{"formula": "reaction Ti(CH3CH(CH3)OH)(CH3CH(CH3)O)(NH2)* → Ti(CH3CH(CH3)O)(NH2)* + CH3CH(CH3)OH* on N/Ti-terminated TiN(100)", "xc": "optB88-vdW//rev-vdW-DF2", "remark": "this method puts whole depositions too far uphill", "reaction energy with each species adsorbed separately [eV]": 0.07}